First-principles data

| formula | symmetry | case | method | average displacement of first-nearest-neighbor atoms away from the defect site [Å] | maximum host-atom displacement Δr_max [Å] |
|---|---|---|---|---|---|
| intermetallic AgCuNiSn | P21/m | neutral Sn-site vacancy, 32 atoms/cell | r2SCAN | -0.293 | 2.543 |
| TiMo3C2N2 | P-6m2 | neutral Mo-site vacancy (next to 6 N), 32 atoms/cell | r2SCAN | 0.085 | 0.184 |
| lanthanum yttrium indium oxide LaY2InO | P4/mmm | neutral antisite La on the In sublattice, 30 atoms/cell | r2SCAN | 0.031 | 0.247 |
| CdHgSTe | Pm | neutral antisite Te on the S sublattice (next to 2 Cd and 2 Hg), 24 atoms/cell | r2SCAN | 0.215 | 0.241 |
| AgZn4 | I4/mmm | neutral Ag vacancy, 25-atom cell | r2SCAN | -0.075 | 0.126 |
| intermetallic HfMn3Pt12 | P4/mmm | neutral antisite Mn on the Pt sublattice (site 4 of 5), 32 atoms/cell | r2SCAN | 0.011 | 0.105 |
| intermetallic MgNbOsGa | F-43m | neutral Os-site vacancy, 32 atoms/cell | r2SCAN | -0.099 | 0.102 |
| NaZnSb (sodium zinc antimonide) | P4/nmm | neutral antisite Zn on the Na sublattice, (001)-oriented, in-plane biaxial strain of -1.5%, supercell size 24 atoms | PBEsol | -0.044 | 0.089 |
| iron tantalum sulfide FeTa2S6 | C2/m | neutral S-site vacancy (site 2 of 3), 27 atoms/cell | r2SCAN+rVV10 | 0.086 | 1.341 |
| intermetallic ZrVMn4 | F-43m | neutral Zr-site vacancy, 24 atoms/cell | PBEsol | -0.111 | 0.224 |
| hafnium zirconium tungsten carbide Hf2ZrW3C6 | C2/m | neutral antisite Zr on the Hf sublattice, 24 atoms/cell | r2SCAN | 0.016 | 0.019 |
| Ga2Al2P3As | P1 | neutral Ga-on-P antisite (site 6 of 6), 32-atom cell | r2SCAN | 0.105 | 0.142 |
| intermetallic Ta3W2Mo4 | P-3m1 | neutral Mo-site vacancy (next to 4 Ta and 4 W), 36 atoms/cell | r2SCAN | -0.051 | 0.142 |
| intermetallic ScFeAl5 | P4/mmm | neutral Al-site vacancy (11-fold site), 28 atoms/cell | r2SCAN | -0.023 | 0.131 |
| intermetallic Ta3Mn7FeAl | P3m1 | neutral Ta-site vacancy (next to 3 Al, 3 Fe, 9 Mn and 1 Ta), 36 atoms/cell | r2SCAN | 0.001 | 0.078 |
| TiNb2V3N6 | P1 | neutral V-on-Nb antisite (site 1 of 2), 36-atom cell | PBEsol | -0.055 | 0.132 |
| ZrAg2In | P4mm | neutral Ag-on-In antisite, 32-atom cell | r2SCAN | -0.024 | 0.080 |
| MgCd7Se3Te5 | Cm | neutral Cd vacancy (site 2 of 5), 32-atom cell | r2SCAN | -0.177 | 0.343 |
| ScFe4Al8 | I4/mmm | neutral Sc-on-Fe antisite, 26-atom cell | r2SCAN | 0.110 | 0.140 |
| intermetallic Pt2NiCu5 | Pmmm | neutral Cu-site vacancy (site 3 of 4), 32 atoms/cell | r2SCAN | -0.021 | 0.028 |
| intermetallic La5In3 | C2/c | neutral In-site vacancy (next to 2 In and 8 La), 32 atoms/cell | r2SCAN | 0.043 | 0.133 |
| intermetallic ZrTaMo14 | Cmmm | neutral Mo-site vacancy (site 4 of 6), 32 atoms/cell | r2SCAN | -0.015 | 0.052 |
| strontium yttrium chromium oxide SrYCr2O8 | I-4m2 | neutral O-site vacancy (site 1 of 2), 36 atoms/cell | PBEsol | 0.384 | 0.385 |
| ordered Hf0.25Ti0.75O2 | Cm | neutral O-site vacancy (site 5 of 8), 36 atoms/cell | r2SCAN | -0.045 | 0.117 |